Calculated properties

crystal; symmetry; case; theory; remark; result
N-covered W(110) at a coverage of 10.6 N atoms/nm², starting from the clean surface; -; reaction N(g) → N(surface), in-plane supercell area: 0.85 nm2; r²SCAN+rVV10; "this method missed its lab check; a rebuilt layer, which a real surface needn't reach"; mean reaction energy (from zero up to this coverage) -6.52 eV
TaN; P-6m2; (10-10) cleavage with O replacing N atoms at the fracture plane, WC-type structure, 2.95 O per nm² or 1 per 4 primitive surface cells, neutral cell, cleaved between planes 1.70 Å apart, N-terminated on one side and Ta-terminated on the other; RPBE on rescaled r²SCAN geometries; "not checked against measurements; may be of another magnetic state"; "change in the rigid work of separation per O atom (from the pure crystal's) -2.81 eV; peak traction (in rigid separation, estimated at r2SCAN's peak opening) 49.3 GPa; relative change in the peak traction (from the pure crystal's, estimated at r2SCAN's peak opening) -10.8 %"
a-SiO2/a-InGaZnO4 stack; -; "O atom (bonded to 2 Ga at 1.85 to 1.86 Å and 1 In at 2.20 Å; 2.5 Å from the defect's centre; 2.4 Å into the amorphous InGaZnO4 from the interface) at an O vacancy with 2 N in place of 2 O beside it (charge +2; 1.1 Å into the amorphous InGaZnO4 from the interface) in a stack"; PBEsol ΔSCF on HSE06 geometries; "atoms' shifts narrowly missed their lab check; one small model of the interface; includes a wider rearrangement of the stack; an unsure alignment"; "core-level O 1s binding-energy shift (relative to the same atom without the defect) 0.63 eV; initial-state part of the O 1s shift (relative to the same atom without the defect) 0.56 eV; final-state (screening) part of the O 1s shift (relative to the same atom without the defect) 0.07 eV"
Ga2O3 (amorphous); -; Ga atom (bonded to 5 O at 1.88 to 1.96 Å), pristine, quenched model 6; LAK on r²SCAN geometries; "such values missed their lab check; a learned potential made the glass"; quadrupole coupling C_Q of ⁷¹Ga 19.4 MHz
hydroxylated hexagonal La2O3(0001), with 10.0 OH per nm²; -; "C atom (in C3H8AlO2; bonded to H, O and 2 C) of the adsorbed product of the step O-AlMe(OiPr)* + H2O → O-Al(OH)(OiPr)* + CH4 (earlier: AlMe2(OiPr) monomer binds at O-H and loses Me as CH4), coverage 0.83 per nm²"; HSE06 ΔSCF on r²SCAN+rVV10 geometries; "not checked against measurements; one of several forms of this termination; the surface is metastable, as it has a lower form; the product may have lower forms; a little less sure, as it converged slowly"; core-level C 1s binding-energy shift (relative to C bonded to H, O and 2 C in gaseous AlMe2(OiPr)) -1.41 eV
rutile (TiO2); -; Al_Ti–F_O center, charge +1, spin 1/2, about C1 symmetry, nucleus: O with 1 Al at 1.94 Å and 2 Ti at 2.16 to 2.17 Å, with the most spin; PBEsol on HSE06 geometries; -; "isotropic ¹⁷O hyperfine coupling a -22.5 MHz; axial ¹⁷O hyperfine coupling b (A∥ = a + 2b) -81.4 MHz; quadrupole coupling eQVzz/h of ¹⁷O -7.42 MHz; net spin on the atom (in its Voronoi cell) 0.562 electrons"
single Cu adatom on a WS2 monolayer; -; -; HSE06+D3(BJ)//r²SCAN+rVV10; the same calculation in r2SCAN+rVV10 missed its lab check on metal adatoms; adsorption energy from the free atom (negative if bound) -1.093 eV
AlN(0001), with three F for every four top Al atoms; -; C atom (bonded to 2 H, C and S) of intact adsorbed EtSH, coverage 1.00 per nm²; r²SCAN ΔSCF on r²SCAN+rVV10 geometries; "its lab check passed, but had no case like this; the slab has an unscreened polarization field; the slab's own field lowers the top's lines by roughly 0.55 eV against the substrate's; a bond of the surface opens"; core-level C 1s binding energy (from the vacuum level of the adsorbate-free surface, calibrated to one measured line) 291.84 eV
HF on Si-terminated TaSi2(10-12) with 19.6 F atoms per nm² preadsorbed; -; periodic surface cell of 1.53 square nanometres; r²SCAN+rVV10//rev-vdW-DF2; "the same calculation in rev-vdW-DF2 missed its lab check on clean surfaces; the surface itself rearranges; the layer rearranges into a lower form than its reference; the layer has a lower arrangement that the search missed; may include a further rebuilding of the surface; it binds differently on the clean surface"; change in adsorption energy from the clean surface (positive if weaker) -0.54 eV
amorphous oxide with a metal composition of In:Ga:Zn = 2:3:1; -; "O atom (bonded to 1 In and 2 Ga; 3.96 Å from the defect) at an O vacancy holding one H (charge -1; as H on metal; the missing O was bonded to 2 In and 2 Ga; nearest metals In at 1.6 Å, In at 2.1 Å, Ga at 2.2 Å, Ga at 2.3 Å and Zn at 3.4 Å)"; r²SCAN; "not checked against measurements; a learned potential made the glass; metals trap two of the electrons, and in HSE06 such forms are almost never as stable as charge +1; without the cell's charged background, about 0.2 eV higher per unit of positive charge; with the core hole its sign may differ"; "initial-state O 1s binding-energy shift (relative to its element's mean in the defect-free film) -0.04 eV; initial-state O 1s binding-energy shift (relative to the same atom without the defect) -0.10 eV"
elementary step Mo((CH3)3CN)2(N(CH3)2)2(ads) → Mo((CH3)3CN)(N(CH3)2)2(ads) + (CH3)3CN(ads) on CH3-precovered Mo(110) (5.7 CH3 nm⁻²); -; periodic surface cell of 1.75 square nanometres; RPBE//rev-vdW-DF2; getting through the layer probably has a higher barrier; energy of the transition state relative to the gas-phase reactant 5.01 eV
the gas-phase ligand exchange TaH3Br2 + BH3 → TaH4Br + BH2Br; -; -; r²SCAN-D4//ωB97X-D3(BJ); not checked against measurements; reaction enthalpy at 298 K 118.5 kJ/mol